Computed values

Calculations on RaPb5Br12 in C2/m with r2SCAN+rVV10 yield an average QTAIM charge of Ra of 1.59 e, an average QTAIM charge of Pb of 1.20 e and an average QTAIM charge of Br of -0.63 e.
With r2SCAN+U, we obtain for Nb3W(PO4)6 in R3 an average QTAIM charge of Nb of 3.03 e, an average QTAIM charge of W of 2.27 e, an average QTAIM charge of P of 3.92 e and an average QTAIM charge of O of -1.45 e.
Calculations on Pr2Zn17 in P6_3/mmc with r2SCAN yield an average QTAIM charge of Pr of 1.40 e and an average QTAIM charge of Zn of -0.17 e.
With r2SCAN+U, we obtain for Ba2ZrWO6 in I4/mmm an average QTAIM charge of Ba of 1.58 e, an average QTAIM charge of Zr of 2.60 e, an average QTAIM charge of W of 2.50 e and an average QTAIM charge of O of -1.38 e.